Simulation summary

Calculations on Hf2PdSi2 in C2/m with MACE-MPA-0 (machine-learned potential) yield a K_0 of 162 GPa.

Calculations on Ba2CdWO6 in Fm-3m (on the lattice of Ba2MnWO6) with PBEsol yield a K_0 of 187 GPa.

Calculations on monoclinic In2Au3Pd2 in C2/m with PBEsol yield a K_0 of 146 GPa.

Calculations on PbSnMgSe3 in P21/m with SevenNet-0 (machine-learned potential) yield a K_0 of 24 GPa.

With LDA, we obtain for rhombohedral Sn2RbCsO3 in R-3m a K_0 of 34 GPa.

Calculations on tetragonal ordered Zn0.5Cd0.5Te in P-4m2 with PBEsol yield a K_0 of 46 GPa.

Calculations on cubic Pd2ScSb in Fm-3m with MACE-MPA-0 (machine-learned potential) (remark: doubtful: the cell is unstable against strain in DFT) yield a K_0 of 117 GPa.

With PBEsol, we obtain for InGa2AlAs4 in I-4 a K_0 of 66 GPa.

Calculations on cubic Tl6Zr in Fm-3m with r2SCAN yield a K_0 of 48 GPa.

Calculations on tetragonal CuAgBaAs2 in P4/nmm with PBEsol yield a K_0 of 77 GPa.

With r2SCAN, we obtain for orthorhombic NiCaGe2 in Cmcm a K_0 of 85 GPa.

Calculations on tetragonal ordered TaPdAl0.5In0.5 in P-4m2 with LDA yield a K_0 of 172 GPa.

Calculations on rhombohedral Ga2B2P3Sb in R3m with PET-MAD-S 1.6 (machine-learned potential) yield a K_0 of 102 GPa.

With PET-OMat-S (machine-learned potential), we obtain for Fe4ZnGaN2 in P-6m2 (remark: doubtful: it relaxed to a cell whose proportions differ from the given one's by over 8%) a K_0 of 124 GPa.

Calculations on orthorhombic Al6CuRh5 in Cmmm with PBEsol yield a K_0 of 197 GPa.

Calculations on cubic Y4P3Bi in Pm-3m with vdW-DF2 yield a K_0 of 70 GPa.

With PBEsol, we obtain for orthorhombic PtPdB in Fdd2 a K_0 of 222 GPa.

Calculations on trigonal InSiO3 in P-31m (fixed InGeO3 cell) with r2SCAN yield a K_0 of 90 GPa.

Calculations on orthorhombic CuPd7 in Fmmm with PET-OMat-S (machine-learned potential) yield a K_0 of 155 GPa.

Calculations on CaMgPd2Si2 in P-3m1 with PET-OMAD-S (machine-learned potential) yield a K_0 of 86 GPa.

With PET-OMat-S (machine-learned potential), we obtain for TaV2Ni6Cd3 in Cmmm a K_0 of 136 GPa.

Calculations on cubic Au5La in F-43m with PBEsol yield a K_0 of 134 GPa.

With MACE-MPA-0 (machine-learned potential), we obtain for orthorhombic GaZn2AgS4 in Aem2 a K_0 of 65 GPa.

Calculations on rhombohedral Sc3C2 in R-3m with MACE-MPA-0 (machine-learned potential) yield a K_0 of 66 GPa.

With LDA, we obtain for tetragonal AlLiS2 in I-42d a K_0 of 53 GPa.

With r2SCAN, we obtain for tetragonal CaH2 in P4/nmm a K_0 of 45 GPa.

With LDA, we obtain for tetragonal Li5PSe in P4/mmm a K_0 of 44 GPa.

Calculations on tetragonal CoAu2MgC in P4/mmm (fixed MgRh2CoC cell) with r2SCAN yield a K_0 of 290 GPa.

With SevenNet-0 (machine-learned potential), we obtain for tetragonal CoMn7 in I4/mmm a K_0 of 248 GPa.

Calculations on tetragonal ordered Sn0.5Ge0.5Si2N4 in I-4 with PBEsol yield a K_0 of 222 GPa.

With SOGGA, we obtain for tetragonal GaTa2 in I4/mmm a K_0 of 193 GPa.

Calculations on rhombohedral InGeSb in R3m with LDA yield a K_0 of 35 GPa.